Computed values

At the DFT-r2SCAN level, Zr at the Rh(111)/TiN(111) coincidence interface with N-terminated TiN (one impurity atom per 1.00 nm², near-coincidence match of 16:13 surface cells, in-plane rotation 13.9°, misfit accommodated by straining TiN -0.4% and -0.4%) (remark: not checked against measurements; an idealized interface, with no sites tried inside the TiN; the host has moments that may be an artifact) shows a free-surface segregation energy from a substitutional site in bulk Rh (negative if bound) (solute on the TiN fracture surface) of -1.69 eV.

At the DFT-r2SCAN level, Zr segregant at the coincidence interface between Rh(111) and β-Si3N4(0001) (one impurity atom per 1.56 nm², near-coincidence match of 25:3 surface cells, in-plane rotation 30°, misfit accommodated by straining Si3N4 2% and 2%) (remark: not checked against measurements; an idealized interface, with no sites tried inside the Si3N4; the host has moments that may be an artifact; the fracture surfaces are metastable) shows a free-surface segregation energy from a substitutional site in bulk Rh (negative if bound) (solute on the Rh fracture surface) of -0.49 eV.